Computed values

formula	theory	remark	electronic reaction energy [eV]	reaction free energy with each gas at 1 bar (200 °C) [eV]	reaction free energy with each gas at 1 bar (300 °C) [eV]	reaction free energy with each gas at 1 bar (400 °C) [eV]
reaction Ir(CH2CHCH2)(CO)3(g) + 7/2 H2(g) → Ir(s) + 3 CO(g) + 3 CH4(g)	r2SCAN+rVV10//rev-vdW-DF2	this method missed its lab check, putting depositions too far uphill	-1.68	-2.49	-2.73	-2.95
W(s) formation from W(CH<sub>3</sub>)<sub>6</sub>(g) and 12 N<sub>2</sub>O(g) with 6 CO<sub>2</sub>(g), 9 H<sub>2</sub>(g) and 12 N<sub>2</sub>(g) as by-products	optB88-vdW//rev-vdW-DF2	this method missed its lab check, putting depositions too far uphill	-28.74	-39.38	-41.18	-43.02
reaction of MoF<sub>6</sub> gas with 6 SiH(CH<sub>3</sub>)<sub>3</sub> gas to form solid molybdenum, 6 SiF(CH<sub>3</sub>)<sub>3</sub>(g) and 3 H<sub>2</sub>(g)	r2SCAN+rVV10//rev-vdW-DF2	this method missed its lab check, putting depositions too far uphill	-7.28	-8.47	-8.70	-8.93
reaction TiCpCl3(g) → 1/4 TiC(s) + 7/2 C(s) + 3/4 TiCl4(g) + 5/4 CH4(g)	RPBE//rev-vdW-DF2	this method missed its lab check, putting depositions too far uphill	-1.19	-1.77	-1.87	-1.96
reaction Mo(C6H6)2(g) + NH3(g) → MoN(s) + 6 C2H2(g) + 3/2 H2(g)	rev-vdW-DF2	this method missed its lab check, putting depositions too far uphill	12.53	7.30	6.38	5.46
HfI<sub>4</sub>(g) + 2 Si<sub>2</sub>H<sub>6</sub>(g) → HfSi<sub>2</sub>(s) + 2 SiI<sub>2</sub>(g) + 6 H<sub>2</sub>(g)	r2SCAN+rVV10//rev-vdW-DF2	this method missed its lab check, putting depositions too far uphill	3.30	0.32	-0.23	-0.79
the reaction Co(EtCp)2(g) + 14 HCOOH(g) → Co(s) + 28 CO(g) + 23 H2(g)	optB88-vdW//rev-vdW-DF2	this method missed its lab check, putting depositions too far uphill	32.52	2.73	-2.22	-7.21
the reaction ZrF4(g) + 8 SiH3Cl(g) → ZrSi2(s) + 4 SiCl2(g) + 2 SiF2(g) + 12 H2(g)	RPBE//rev-vdW-DF2	this method missed its lab check, putting depositions too far uphill	7.93	2.14	1.07	-0.01